Compound & Symmetry & Case & observed & Theory & Result \\
\hline
Zr2Al & Cmmm & - & Zr2Al (phase not stated): density = 5.654 g/cm³ (X-ray density) & DFT-r2SCAN & density 5.64 g cm⁻³; formation energy with respect to competing phases 41 meV per atom; E_coh 5.35 eV atom⁻¹; total DOS at the Fermi energy 0.95 per eV per atom \\
YScBe2B2 & P-3m1 & - & - & DFT-r2SCAN & density 3.75 g cm⁻³; E_coh 5.00 eV atom⁻¹; total DOS at the Fermi energy 0.288 per eV per atom \\
Bi7Te & Pnnm & nonmagnetic calculation & - & r2SCAN+rVV10 & density 9.44 g cm⁻³; E_coh 2.57 eV atom⁻¹; total DOS at the Fermi energy 0.15 per eV per atom \\
Zr5Ti2N6H2 & R-3m & - & - & DFT-r2SCAN & density 6.56 g cm⁻³; formation energy with respect to competing phases 39 meV per atom; E_coh 6.39 eV atom⁻¹; total DOS at the Fermi energy 0.34 per eV per atom \\
LuMoO4 & C2/c & - & - & r2SCAN+U & density 7.90 g cm⁻³; formation energy with respect to competing phases -13 meV per atom \\
Mo3N4 & Pnnm & - & - & DFT-r2SCAN & density 7.52 g cm⁻³; formation energy with respect to competing phases 13 meV per atom; E_coh 5.70 eV atom⁻¹; total DOS at the Fermi energy 0.03 per eV per atom \\
spinel mercury indium sulfide & - & - & density = 5.79 g/cm³ (spinel) & r2SCAN+rVV10 & density 5.74 g cm⁻³; formation energy with respect to competing phases -32 meV per atom; E_coh 3.27 eV atom⁻¹ \\
Sc3Zr2Mo4C9 & R-3m & - & - & DFT-r2SCAN & density 6.56 g cm⁻³; formation energy with respect to competing phases 10 meV per atom; E_coh 6.90 eV atom⁻¹; total DOS at the Fermi energy 0.42 per eV per atom \\